Simulation summary

| formula | case | functional | remark | result |
|---|---|---|---|---|
| scission of the Si–O bond in the borosilicate glass model cluster Si(OH)3-OB(OH)2 by aqueous H2PO4⁻ | microsolvated by 3 extra waters, 1 mol/L etchant, associative route | ωB97M-V/SMD//B3LYP-D4 | this method missed its lab check | electronic complexation energy (reactant complex minus separated reactants) -65.4 kJ mol⁻¹; electronic energy of TS1 (Si–O bond formation) relative to the isolated reactants -39.6 kJ mol⁻¹; electronic energy ΔE of the addition intermediate referenced to the free reactants -44.5 kJ mol⁻¹; relative electronic energy of transition state 2 (Si-O scission and H transfer, separated reactants as zero) -13.0 kJ mol⁻¹; electronic energy ΔE of the product complex referenced to the free reactants -65.9 kJ mol⁻¹ |
| amorphous phase of In-Ga-Zn-O with 2:1:2 cation stoichiometry | O atom (bonded to 2 In and 1 Zn; 3.21 Å from the defect) at interstitial H (charge -1; as H on metal; nearest metals Zn at 1.7 Å, Ga at 2.0 Å, Zn at 2.0 Å, Ga at 3.1 Å and Zn at 3.2 Å) | r2SCAN | such values missed their lab check; a learned potential made the glass; usually not the lowest form at this charge | C_Q (e²qQ/h) of ¹⁷O 4.20 MHz; EFG asymmetry parameter η 0.72 |
| adsorbed CH3 on Rh(211) (cyclopentadienyl precoverage 1.7 nm⁻²) | simulation cell of 1.78 nm² in the surface plane | rev-vdW-DF2 | this method missed its lab check on clean surfaces; the search may have missed a lower arrangement of the layer; the clean surface's cell may differ in width | change in adsorbate binding energy from the clean surface (positive = weakened, negative = strengthened) 0.04 eV |
| amorphous SiO2 on an amorphous InGaZnO4 substrate | added O atom (bonded to 1 O at 1.41 Å, 1 Zn at 2.01 Å and 1 In at 2.33 Å; 6.2 Å into the amorphous InGaZnO4 from the interface) at interstitial O (charge +2; 6.2 Å into the amorphous InGaZnO4 from the interface) in a stack | HSE06 ΔSCF | atoms' shifts narrowly missed their lab check; one small model of the interface; includes a wider rearrangement of the stack; an unsure alignment; atoms move off their sites | O 1s chemical shift from the average binding energy in the bulk-like region of the amorphous InGaZnO4 in the absence of the defect 2.42 eV |